Calculated properties

At the r²SCAN+rVV10 level, the aminated m-HfO2(001) surface with 3.8 bridging NH2 and 3.8 bridging OH groups per nm², following uptake of 5.7 HF molecules per nm² (1.05 nm² cell) (remark: a rebuilt layer, which a real surface needn't reach; the starting surface has a lower form) shows a mean net Bader charge before modification, lifted surface N atoms bonded to 1 added H atoms of -1.33 e and a mean Bader charge of lifted surface N bonded to 1 H from the added atoms, after modification of -1.12 e.